amorphous Si3N4 film surface with NH2 and NH site densities of 4.3 and 4.3 nm⁻², respectively, reaction AcOH → OAc* + H* (by O-H scission, opening one of the surface's Si-N bonds; AcOH = acetic acid), supercell area 1.16 nm², p_gas = 10 Pa
functional: transition-state theory on ωB97M-V//r2SCAN+rVV10
remark: r2SCAN+rVV10 missed its lab check on sticking probabilities; its edge-sharing tetrahedra may be unusually reactive; one patch of a glass that a learned potential made; the product can fall back, so it assumes a further step that takes 1 s; the slab has a lower form; with estimated vibrations
common logarithm of the net per-site reaction rate in s⁻¹ at 150 °C, competition from other reactions ignored: 0.6
common logarithm of the net per-site reaction rate in s⁻¹ at 250 °C, competition from other reactions ignored: -2.2
common logarithm of the net per-site reaction rate in s⁻¹ at 350 °C, competition from other reactions ignored: -4.0
common logarithm of the net per-site reaction rate in s⁻¹ at 450 °C, competition from other reactions ignored: -5.4

amorphous TiO2 with 4.1 OH per nm², reaction MoCl5 → MoCl4* + Cl* at a full inhibitor layer of butylphosphonic acid (bound by BuPO3H2 + OH* → PC4H10O3* + H2O; 3.4 per nm²), less one molecule per cell,, 1.46 nm² cell, gas at 10 Pa
functional: transition-state theory on HSE06-D3(BJ)//r2SCAN+rVV10
remark: not checked against measurements; from a constrained structure, not a true saddle; one patch of a glass that a learned potential made; the product can fall back, so it assumes a further step that takes 1 s; the reference layer relaxed to a lower form; with estimated vibrations
common logarithm of the net per-site reaction rate in s⁻¹ at 250 °C, competition from other reactions ignored: -5.2
common logarithm of the net per-site reaction rate in s⁻¹ at 400 °C, competition from other reactions ignored: -7.2
common logarithm of the net per-site reaction rate in s⁻¹ at 550 °C, competition from other reactions ignored: -8.4